crystal, theory, remark, ΔE for moving the solute from its most stable bulk Nb site to the segregation site (negative = downhill) [eV]
C diffusion along the Σ5 (310)[001] symmetric tilt grain boundary in bcc Nb, r2SCAN, this method missed its lab check, -1.08